Simulation summary

Formula	Symmetry	System	Functional	Remark	Result
IrRhPt₆ intermetallic	P-6m2, No. 187	-1.2% biaxial strain in the (0001) plane	rev-vdW-DF2	-	density of states within about 0.2 eV of the Fermi energy 1.737 states/eV per atom
B2 ZrRu	-	-1.2% biaxial strain in the (001) plane	PBE	without LO-TO splitting	maximum zone-center phonon frequency (no LO-TO splitting) 191 cm^-1